Calculations on the conversion of SiF3(CH3) and NH2OH to CH4 and SiF3(ONH2) in an aqueous medium (undissociated molecules at 1 mol/L in pure water, no explicit solvent) with PBE0-D3(BJ)/SMD//B3LYP-D4 (remark: checked against only a few measurements) yield a ΔG_rxn at 25 °C of -56.2 kJ/mol.
With ωB97M-V/C-PCM//B3LYP-D4, we obtain for the reaction SiF(OSiH3)3 + H2SO4 → SiF(OSiH3)2(OS(O)2(OH)) + SiH3(OH) in aqueous solution (undissociated molecules at 1 mol/L in pure water, no explicit solvent) (remark: checked against only a few measurements) a ΔG_rxn at 25 °C of 31.7 kJ/mol.
Calculations on the aqueous-phase process H3PO4 + Si(OH)(OSiH3)3 → H2O + Si(OSiH3)3(OP(O)(OH)2) (undissociated molecules at 1 mol/L in pure water, no explicit solvent) with DLPNO-CCSD(T)/CBS//B3LYP-D4 plus ωB97M-V/SMD solvation (remark: checked against only a few measurements) yield a ΔG_rxn at 25 °C of 6.4 kJ/mol.
With ωB97M-V/C-PCM//B3LYP-D4, we obtain for the conversion of HF and SiF3(SnH3) to SiF4 and SnH4 in an aqueous medium (undissociated molecules at 1 mol/L in pure water, no explicit solvent) (remark: checked against only a few measurements) a ΔG_rxn at 25 °C of -114.9 kJ/mol.
With PBE0-D3(BJ)/SMD//B3LYP-D4, we obtain for the aqueous reaction Si(CH3)3(OSi(CH3)2(OSi(CH3)3)) + H2O → Si(OH)(CH3)3 + Si(CH3)3(OSi(OH)(CH3)2) (undissociated molecules at 1 mol/L in pure water, no explicit solvent) (remark: checked against only a few measurements) a ΔG_rxn at 25 °C of 6.9 kJ/mol.
Calculations on the aqueous reaction H2SO4 + Si(OH)3(OSiF(OH)2) → SiF(OH)2(OS(O)2(OH)) + Si(OH)4 (undissociated molecules at 1 mol/L in pure water, no explicit solvent) with r²SCAN-D4/SMD//B3LYP-D4 (remark: checked against only a few measurements) yield a ΔG_rxn at 25 °C of 27.7 kJ/mol.
Calculations on the conversion of HOCl and SiH(OSiH3)3 to HCl and Si(OH)(OSiH3)3 in an aqueous medium (undissociated molecules at 1 mol/L in pure water, no explicit solvent) with PBE0-D3(BJ)/SMD//B3LYP-D4 (remark: checked against only a few measurements) yield a ΔG_rxn at 25 °C of -353.1 kJ/mol.
Calculations on the aqueous reaction H2O2 + H16O2Si10 (SMILES O[Si]1(O)[SiH]2[SiH2][SiH]3[SiH2][SiH]([SiH2]2)[SiH2][SiH]1[SiH2]3) → H2O + H16O3Si10 (SMILES O[Si]1(O)O[SiH]2[SiH2][SiH]3[SiH2][SiH]([SiH2]2)[SiH2][SiH]1[SiH2]3) (undissociated molecules at 1 mol/L in pure water, no explicit solvent) with r²SCAN-D4/SMD//B3LYP-D4 (remark: checked against only a few measurements) yield a ΔG_rxn at 25 °C of -507.7 kJ/mol.
With PBE0-D3(BJ)/SMD//B3LYP-D4, we obtain for the aqueous reaction H2O + Si(OH)3(OAs(OH)2) → As(OH)3 + Si(OH)4 (undissociated molecules at 1 mol/L in pure water, no explicit solvent) (remark: checked against only a few measurements) a ΔG_rxn at 25 °C of -7.9 kJ/mol.
Calculations on the conversion of HF and SiH(OH)(SiH3)2 to SiHF(SiH3)2 and H2O in an aqueous medium (undissociated molecules at 1 mol/L in pure water, no explicit solvent) with r²SCAN-D4/SMD//B3LYP-D4 (remark: checked against only a few measurements; the continuum hydrates HF too weakly) yield a ΔG_rxn at 25 °C of -32.1 kJ/mol.
With r²SCAN-D4/SMD//B3LYP-D4, we obtain for the aqueous reaction HF + H16Si10 (SMILES [SiH2]1[SiH]2[SiH2][SiH]3[SiH2][SiH]1[SiH2][SiH]([SiH2]2)[SiH2]3) → H15FSi10 (SMILES F[SiH]1[SiH]2[SiH2][SiH]3[SiH2][SiH]([SiH2]2)[SiH2][SiH]1[SiH2]3) + H2 (undissociated molecules at 1 mol/L in pure water, no explicit solvent) (remark: checked against only a few measurements; the continuum hydrates HF too weakly) a ΔG_rxn at 25 °C of -80.7 kJ/mol.
Calculations on the aqueous reaction HF + [SiF3(OB(OH)3)]⁻ → SiF4 + [B(OH)4]⁻ (undissociated molecules at 1 mol/L in pure water, no explicit solvent) with LC-ωPBE-D3(BJ)/SMD//B3LYP-D4 (remark: ωB97M-V favors borates' fluorination far too much, to judge by measurements; the continuum hydrates HF too weakly; continuum solvation is poor at so high a charge) yield a ΔG_rxn at 25 °C of 17.3 kJ/mol.
Calculations on the aqueous reaction H2SO4 + Al(OH)2(OAl(OH)2(H2O))(H2O) → S(O)2(OH)(OAl(OH)2(H2O)) + Al(OH)3(H2O) (undissociated molecules at 1 mol/L in pure water, no explicit solvent) with PBE0-D3(BJ)/SMD//B3LYP-D4 (remark: checked against only a few measurements) yield a ΔG_rxn at 25 °C of -14.7 kJ/mol.
With ωB97M-V/SMD//B3LYP-D4, we obtain for the conversion of H2O and Ga(OH)2(NH2)(H2O) to NH3 and Ga(OH)3(H2O) in an aqueous medium (undissociated molecules at 1 mol/L in pure water, no explicit solvent) (remark: checked against only a few measurements) a ΔG_rxn at 25 °C of 39.1 kJ/mol and a ΔE_rxn (electronic) of 53.6 kJ/mol.
Calculations on the formation of Ta(O)Cl(OH)2 and Ta(O)(OH)3 from HCl and Ta(O)(OH)2(OTa(O)(OH)2) in an aqueous medium (undissociated molecules at 1 mol/L in pure water, no explicit solvent) with LC-ωPBE-D3(BJ)/SMD//B3LYP-D4 (remark: checked against only a few measurements) yield a ΔG_rxn at 25 °C of -6.6 kJ/mol.
Calculations on the formation of SiF(OH)3 and Sn(OH)4 from HF and Sn(OH)3(OSi(OH)3) in an aqueous medium (undissociated molecules at 1 mol/L in pure water, no explicit solvent) with r²SCAN-D4/SMD//B3LYP-D4 (remark: checked against only a few measurements; the continuum hydrates HF too weakly) yield a ΔG_rxn at 25 °C of -43.3 kJ/mol.